First-principles data

| formula | functional | remark | formation energy when neutral (from graphite) [eV] |
|---|---|---|---|
| an adatom of C on free-standing monolayer phosphorene | rev-vdW-DF2 | the same atoms are lower as another defect; not checked against measurements | 2.96 |